Calculated properties

According to r2SCAN meta-GGA, La3Rh3Sn2Sb (space group Amm2, no. 38) (remark: doubtful: it includes the strain energy of another functional's geometry) has an energy of mixing from LaRhSn and LaRhSb in the P-62m structure of -20.26 meV/atom.